[r2SCAN] vacant Si site near the interface between a SiO2 overlayer and Si0.75Ge0.25(001) constrained to the in-plane lattice of Si, 0.9 Å deep in Si0.75Ge0.25 from interface 1, site coordinated by 2 O and 2 Si (remark: one site in one model; the defect moves or rebonds away from this site; includes a wider rearrangement of the stack; not converged with the cell's size; the same calculation in HSE06 missed its lab check): transition level above valence band of Si0.75Ge0.25 (0/-1) = 0.45 eV